According to B3LYP-D4/C-PCM with no outer waters, [Co(C2H3N3)(H2O)5]²⁺ in aqueous solution (octahedral, quartet, ligand bound by 1 ring N, protonated at ring N; ligand, in any protonation state: 1,2,4-triazole) has a distance from the Co center to the ligand's coordinated ring nitrogen of 2.088 Å, a min. Co–water bond length of 2.129 Å and a max. cobalt–water bond length r(Co–Ow) of 2.142 Å.